optB88-vdW//rev-vdW-DF2 gives the dissociation of AlH(hfac)* into AlH* and hfac* on Rh(111) (hfac: hexafluoroacetylacetonate) (remark: the same calculation in rev-vdW-DF2 missed its lab check; only an estimate, as no saddle converged) an intrinsic activation energy of the surface step, from the adsorbed reactant of 1.72 eV.

HSE06 on r²SCAN geometries gives an O atom (bonded to 1 In and 2 Ga; 3.21 Å from the defect) at interstitial H (charge +1; as a hydroxyl; nearest metals Ga at 2.5 Å, Zn at 2.6 Å, In at 2.7 Å, Zn at 2.8 Å and In at 3.0 Å) in amorphous oxide with a metal composition of In:Ga:Zn = 2:1:1 (remark: such values missed their lab check; a learned potential made the glass; includes a lasting rearrangement of the glass) a C_Q(¹⁷O) of 6.15 MHz.